Simulation summary

Formula & Space group & System & Functional & Local magnetic moment of the topmost Sc atoms [μ_B] \\
\hline
Sc3Ag4 & I4/mmm & (110) face, Sc3Ag4 termination above Sc3Ag4 & DFT-r2SCAN & 0.13 \\